Calculated properties

When K2MnF4 in I4/mmm is calculated with LDA, the volume is 15.3 Å³/atom. We ran LDA on rhombohedral ZnNiO2 in No. 166 and found that its energy of formation is -1.12 eV/atom. We ran PBEsol on MnO in R-3m (-0.5% biaxial strain in the (0001) plane) and found that its strain normal to the (0001) plane is 0.590 %. We ran PBE on rhombohedral CuTlO2 in No. 166 (at 6 GPa) (remark: doubtful) and found that its net moment is 0.20 μB/atom. We ran PBEsol on tetragonal Pb2HfSnO6 in No. 99 (+0.5% biaxial strain in the (001) plane) and found that its lattice constant a is 4.125 Å, its lattice constant c is 8.206 Å, its density is 9.603 g/cm³, its mean distance to the nearest neighbour is 2.141 Å, its shortest distance from Sn to its first shell of neighbours is 1.994 Å and its longest distance from Sn to its first shell of neighbours is 2.092 Å. When a freestanding sheet of WTe2 is calculated with HSE06, the ionization energy is 4.99 eV. We ran PBE+D3(BJ) on ZrPtS4 in C2/m and found that its bulk modulus is 37 GPa. When tetragonal Mn3Fe3Sn2N2 in No. 115 is calculated with PBE (remark: doubtful), the energy of formation is -0.08 eV/atom. When SnGeO2 in Cmc21 is calculated with PBEsol0, the calculated band gap is 2.95 eV. When trigonal Cu2GaScO4 in No. 164 is calculated with MACE-MPA-0 (machine-learned potential), the lowest optical phonon at the zone centre (negative if imaginary) is 51.16 cm⁻¹. We ran PBEsol on PdAuBi8 in C222 (on the lattice of PdAuSn8) and found that its density of states within about 0.2 eV of the Fermi level is 0.524 states/eV per atom. When breithauptite (NiSb) in P63/mmc is calculated with PW91 (remark: doubtful: it includes the strain energy of another functional's geometry), the energy of formation is -0.25 eV/atom. When it is measured, the formation enthalpy is -20 kcal/mol (298 K). When rhombohedral NaV3S2O14 in No. 155 is calculated with PBE+U, the lattice constant a is 7.022 Å and the lattice constant c is 18.81 Å. We ran SevenNet-l3i5 (machine-learned potential) on trigonal NiRhCo2 in No. 156 and found that its bulk modulus is 226 GPa. When Ni4SiGe3 in Pm (-1.5% biaxial strain in the (010) plane) is calculated with SevenNet-l3i5 (machine-learned potential), the volume is 13.1 Å³/atom. When TaHf2NbGe4 in Pmmm is calculated with r²SCAN, the volume is 17.7 Å³/atom.